transition-state theory on HSE06-D3(BJ)//r2SCAN+rVV10 (no better than guessing on published processes) gives the initial uptake of tetrakis(ethylmethylamido)hafnium with no inhibitor on amorphous Si3N4 with 4.3 NH2 and 4.3 NH per nm² versus amorphous SiO2 with 4.1 OH per nm² (precursor at 10 Pa) (remark: r2SCAN+rVV10 missed its lab check on sticking probabilities; first steps on ideal surfaces, not a film's selectivity; one patch of a glass that a learned potential made; the slab has a lower form; this approach missed its lab check on selectivity; uptake on SiO2 may be too high) a difference in log10 uptake rate between Si3N4 and SiO2 (150 °C, first minus second) of 0.0, a difference in log10 uptake rate between Si3N4 and SiO2 (250 °C, first minus second) of -0.6 and a difference in log10 uptake rate between Si3N4 and SiO2 (350 °C, first minus second) of -1.8.